Simulation summary

Task: estimate the r2SCAN result for orthorhombic Ni₄InSn₇ in Amm2.
Answer: density 8.772 g/cm³, mean distance to the nearest neighbour 2.739 Å, lattice constant a 5.500 Å, lattice constant b 9.046 Å, lattice constant c 8.984 Å and mean distance from In to its 15 nearest neighbours 3.174 Å